First-principles data

| Compound | Case | Theory | Remark | ¹⁷O quadrupolar coupling constant C_Q [MHz] |
|---|---|---|---|---|
| low-density amorphous structure of InGaZnO4 at 5.53 grams per cubic centimetre | O atom (bonded to 2 Ga and 1 Zn; 2.73 Å from the defect) at interstitial H (charge -1; as H on metal; nearest metals Ga at 1.5 Å, Ga at 2.5 Å, Ga at 2.6 Å, Zn at 3.2 Å and Ga at 3.4 Å) | LAK on r2SCAN geometries | such values missed their lab check; a learned potential made the glass; usually not the lowest form at this charge; includes a lasting rearrangement of the glass | 4.86 |